DFT results

- CsCl-type AlRu, -0.8% uniaxial strain along [001]: r2SCAN+rVV10 density of states within about 0.2 eV of the Fermi energy 0.749 states/eV per atom, average electron speed at the Fermi level 5.857 10⁵ m/s, strain energy 0.710 meV/atom, σ_uniaxial (tensile > 0) -2.092 GPa